First-principles data

Calculations on ZnEt2 adsorbed on fluorinated wurtzite ZnO(0001), with 5.6 bridging F per nm² (molecularly adsorbed at 0.92 per nm²) with r2SCAN+rVV10 (remark: the slab has an unscreened polarization field; a bond of the surface opens) yield a nearest adsorbate Zn–surface Zn bond distance of 2.52 Å, a shortest adsorbate–surface C–Zn distance of 2.25 Å, a shortest adsorbate–surface Zn–F distance of 1.96 Å, a largest Zn-C bond length change, adsorbed minus free molecule of 0.127 Å and a largest C-H bond length change, adsorbed minus free molecule of 0.014 Å. Calculations on Cl substituting for Al at the Σ5 (310)[001] symmetric tilt grain boundary in CsCl-type IrAl (substituting on the most open Al site, one solute atom per 0.85 nm²) with DFT (r2SCAN) (remark: not checked against measurements) yield a solute binding energy relative to a substitutional site in bulk IrAl, negative if bound of -1.91 eV. With LAK ΔSCF on r2SCAN geometries, we obtain for the O atom (of those within 4 Å) whose 1s level changes most at an O vacancy (charge +2) in amorphous In-Ga oxide (In:Ga = 2:1) (remark: not checked against measurements; a learned potential made the glass; some sites aren't minima in HSE06; some sites include a lasting rearrangement of the glass) a 1σ width of the O 1s core-level shift (CLS) distribution for 35 sites of 0.43 eV. With HSE06//r2SCAN+rVV10, we obtain for α-Al$_2$O$_3$(0001) following HF adsorption on the bare surface to θ = 7.3 nm⁻² (1.37 nm² surface cell) (remark: a rebuilt layer, which a real surface needn't reach) a vacuum level offset between the modified and unmodified surfaces (modified minus unmodified), referenced to the bulk-like region of the slab of 0.93 eV.